DFT results

## alpha-cristobalite GaPO4
r²SCAN results
remark: without LO-TO splitting
maximum zone-center phonon frequency (no LO-TO splitting): 1181 cm-1

## K2NiF4-type ZnRb2F4
r²SCAN results
remark: without LO-TO splitting
maximum zone-center phonon frequency (no LO-TO splitting): 371 cm-1

## Na3TeF in Pm-3m
r²SCAN results
remark: without LO-TO splitting
maximum zone-center phonon frequency (no LO-TO splitting): 245 cm-1

## SrPbO3 in R3c
r²SCAN results
remark: without LO-TO splitting
maximum zone-center phonon frequency (no LO-TO splitting): 616 cm-1